Simulation summary

crystal & system & theory & remark & result \\
\hline
two-atom system of uncharged Kr and Os in free space & lowest state found, referenced to the free atoms & scalar-relativistic LDA & not checked against measurements; lacks spin-orbit coupling, which matters here & E$_{int}$ at R = 1.8 Å 5.749 eV; E$_{int}$ at R = 2 Å 1.906 eV; E$_{int}$ at R = 2.2 Å 0.608 eV; E$_{int}$ at R = 2.4 Å 0.300 eV; E$_{int}$ at R = 2.6 Å 0.014 eV; E$_{int}$ at R = 2.8 Å -0.086 eV \\
two-atom system of uncharged Lu and Hf in free space & lowest state found, referenced to the free atoms & scalar-relativistic r2SCAN & not checked against measurements & E$_{int}$ at R = 0.9 Å 427.1 eV; E$_{int}$ at R = 1 Å 252.8 eV \\
two-atom system of uncharged Cs and Tl in free space & lowest state found, referenced to the free atoms & scalar-relativistic PBE0 & not checked against measurements; lacks spin-orbit coupling, which matters here & E$_{int}$ at R = 2 Å 9.530 eV; E$_{int}$ at R = 2.2 Å 4.761 eV; E$_{int}$ at R = 2.4 Å 2.218 eV; E$_{int}$ at R = 2.6 Å 0.863 eV; E$_{int}$ at R = 2.8 Å 0.169 eV; E$_{int}$ at R = 3 Å -0.153 eV \\
isolated Ca⁰–Ca⁰ atom pair & lowest state found, referenced to the free atoms & scalar-relativistic CCSD(T) & not checked against measurements & E$_{int}$ at R = 0.2 Å 7785.5 eV; E$_{int}$ at R = 0.3 Å 3306.5 eV; E$_{int}$ at R = 0.35 Å 2267.8 eV; E$_{int}$ at R = 0.4 Å 1614.6 eV; E$_{int}$ at R = 0.45 Å 1180.4 eV; E$_{int}$ at R = 0.5 Å 886.5 eV \\
two-atom system of uncharged N and Hg in free space & lowest state found, referenced to the free atoms & scalar-relativistic r2SCAN & not checked against measurements & E$_{int}$ at R = 0.2 Å 8793.0 eV; E$_{int}$ at R = 0.25 Å 5450.8 eV; E$_{int}$ at R = 0.3 Å 3552.5 eV; E$_{int}$ at R = 0.35 Å 2389.9 eV; E$_{int}$ at R = 0.4 Å 1667.5 eV; E$_{int}$ at R = 0.45 Å 1200.7 eV \\
two-atom system of uncharged B and Sc in free space & lowest state found, referenced to the free atoms & scalar-relativistic Hartree-Fock & not checked against measurements & E$_{int}$ at R = 0.35 Å 719.2 eV; E$_{int}$ at R = 0.4 Å 517.3 eV; E$_{int}$ at R = 0.45 Å 385.5 eV; E$_{int}$ at R = 0.5 Å 295.3 eV; E$_{int}$ at R = 0.6 Å 179.7 eV; E$_{int}$ at R = 0.7 Å 108.0 eV \\
two-atom system of uncharged Be and Mg in free space & lowest state found, referenced to the free atoms & scalar-relativistic Hartree-Fock & not checked against measurements & E$_{int}$ at R = 0.05 Å 9947.4 eV; E$_{int}$ at R = 0.07 Å 6380.9 eV; E$_{int}$ at R = 0.1 Å 3829.3 eV; E$_{int}$ at R = 0.125 Å 2699.6 eV; E$_{int}$ at R = 0.15 Å 1988.2 eV; E$_{int}$ at R = 0.2 Å 1187.2 eV \\
two-atom system of uncharged B and W in free space & lowest state found, referenced to the free atoms & scalar-relativistic MP2 & not checked against measurements; lacks spin-orbit coupling, which matters here & E$_{int}$ at R = 1.3 Å 6.282 eV; E$_{int}$ at R = 1.4 Å 2.155 eV; E$_{int}$ at R = 1.5 Å -0.387 eV; E$_{int}$ at R = 1.6 Å -1.621 eV; E$_{int}$ at R = 1.8 Å -2.915 eV \\